Simulation summary

NiRuAl3 [Cmme], 2 + 2 superlattice; hybrid DFT (HSE06); cell volume per atom 13.0 Å³ per atom
MoPt2-type VPt$_{2}$; DFT (r2SCAN); bulk modulus B$_{0}$ 270 GPa
Al1 Cd2 Hf1 Pd4 [P4/mmm], (1,1) superlattice; PBEsol+DMFT; calculated energy band gap 0.00 eV
Pd6 S1 Se1 [Amm2], (1,1) superlattice; DFT (PBEsol); average DOS within approximately ±0.4 eV of the Fermi level 0.570 states/eV per atom; highest zone-center phonon frequency of the computed cell 358.1 cm-1
Au1 Pb1 Sn1 Sr1 [Amm2], (1,1) superlattice; WC; average DOS within approximately ±0.4 eV of the Fermi level 0.384 states/eV per atom
Co2 Si1 Y1 [Cmcm]; SevenNet-0 (machine-learned potential); bulk modulus B$_{0}$ 146 GPa
Au2 Ti1 [Cmcm]; EAM (force field); Voigt–Reuss–Hill shear modulus 24.76 GPa; isotropic Young's modulus in the Voigt–Reuss–Hill (VRH) scheme 70.02 GPa; highest zone-center phonon frequency of the computed cell 211.2 cm-1; Hill-averaged Poisson ratio 0.414; longitudinal sound velocity v$_{l}$ (polycrystalline) 3.486 km s⁻¹; transverse elastic wave velocity in the polycrystal 1.337 km s⁻¹
Au2 Mg1 Ta1 [P4/mmm]; DFT (r2SCAN); average DOS within approximately ±0.4 eV of the Fermi level 0.523 states/eV per atom; Voigt–Reuss–Hill shear modulus 51.37 GPa; isotropic Young's modulus in the Voigt–Reuss–Hill (VRH) scheme 137.0 GPa; C$_{11}$ 192.2 GPa; C$_{12}$ 102.3 GPa; C$_{13}$ 121.4 GPa